DFT results

When decohesion at a (0001) layer of interstitial fluorine atoms in Ru [P6<sub>3</sub>/mmc] (fluorine sheet concentration 3.95/nm², equivalent to 1 in every 4 primitive planar cells, neutral supercell, split at an interlayer distance of 2.13 Å) is calculated with r2SCAN (remark: not checked against measurements), the change in the rigid work of separation per F atom (from the pure crystal's) is -3.81 eV, the peak traction (in rigid separation) is 26.4 GPa and the relative change in the peak traction (from the pure crystal's) is -33.4 %.